Al2Pd3 (No. 139), neutral interstitial O atom, 25-atom cell by r2SCAN → density of states N(E) averaged over approximately EF ± 0.4 eV 0.310 states/eV per atom
MoSi3C4 (Cm), Ga substituting for Si (site 5 of 6), 1 in 12 by PBE → density of states N(E) averaged over approximately EF ± 0.4 eV 0.233 states/eV per atom
Si3C (P-4m2), neutral Si interstitial, 32-atom cell by r2SCAN → density of states N(E) averaged over approximately EF ± 0.4 eV 0.093 states/eV per atom
NiPtAl14 (Cmmm) by PBEsol → density of states N(E) averaged over approximately EF ± 0.4 eV 0.356 states/eV per atom, polycrystalline shear modulus in the Voigt-Reuss-Hill approximation 51.93 GPa, E_VRH 133.7 GPa, maximum zone-centre phonon frequency ω_max of the modelled cell 387.4 cm⁻¹, energy relative to the composition-weighted average of NiAl7 and PtAl7 in their C2/m forms 1.487 meV/atom
La2BiO2 (I4/mmm), neutral Bi vacancy, 25-atom cell by LAK → density of states N(E) averaged over approximately EF ± 0.4 eV 0.216 states/eV per atom
Ta3AlC2 (No. 194), C-site N, 1 in 16 by PBE → density of states N(E) averaged over approximately EF ± 0.4 eV 0.215 states/eV per atom
Hf4Al2CN (No. 164), neutral C antisite on the N site, 32-atom cell by PBE → density of states N(E) averaged over approximately EF ± 0.4 eV 0.336 states/eV per atom
IrSe2 (C2/m) by PBEsol → density of states N(E) averaged over approximately EF ± 0.4 eV 0.262 states/eV per atom